{"compound": "rhombohedral LaAlO3", "space_group": "R-3c", "system": "interstitial As, with the pure elements as reservoirs", "method": "HSE06", "remark": "a lower state may be missing; the guest may have taken a host atom's site; an unsure finite-size correction; not checked against measurements", "formation energy with Fermi level at valence band top (charge +5) [eV]": -2.80}
{"compound": "GaAl7N8", "space_group": "Cm", "system": "Ag_{Ga}, alloy with ordered site occupancies, growth conditions best suited to forming the defect, μ_Ag − μ_Ag(elemental) = 0 eV, μ_Ga − μ_Ga(elemental) = -0.27 eV", "method": "r2SCAN with HSE06 band edges", "remark": "not converged with the cell's size; not checked against measurements", "formation energy with Fermi level at valence band top (charge -2) [eV]": 10.76}
{"compound": "MgZnSe2", "space_group": "P-4m2", "system": "O_{Se}, alloy with ordered site occupancies, growth conditions best suited to forming the defect, μ_O − μ_O(elemental) = -3.18 eV, μ_Se − μ_Se(elemental) = -0.07 eV", "method": "r2SCAN+rVV10 with HSE06 band edges", "remark": "not checked against measurements", "formation energy with Fermi level at valence band top (charge +2) [eV]": 2.56, "formation energy with Fermi level at valence band top (charge 0) [eV]": 1.90, "formation energy with Fermi level at valence band top (charge -1) [eV]": 5.17, "formation energy with Fermi level at valence band top (charge -2) [eV]": 8.40, "formation energy with Fermi level in mid gap [eV]": 1.90}
{"compound": "Ge4SeS3", "space_group": "P-1", "system": "O_{Se}, alloy with ordered site occupancies, growth conditions best suited to forming the defect, μ_O − μ_O(elemental) = -2.85 eV, μ_Se − μ_Se(elemental) = -0.48 eV", "method": "r2SCAN+rVV10 with HSE06 band edges", "remark": "not checked against measurements", "formation energy with Fermi level at valence band top (charge 0) [eV]": 0.94, "formation energy with Fermi level at valence band top (charge -2) [eV]": 4.07, "formation energy with Fermi level in mid gap [eV]": 0.94}